Simulation summary

Within HSE, a chlorine interstitial defect (Clᵢ) in ordered AlSb₀.₁₂₅As₀.₈₇₅ in F4̄3m (an ordered alloy) is found to have a distance from the Cl atom to its nearest neighbour, Al (charge +1) of 2.21 Å and a distance from the Cl atom to its nearest neighbour, Al (charge -1) of 2.44 Å.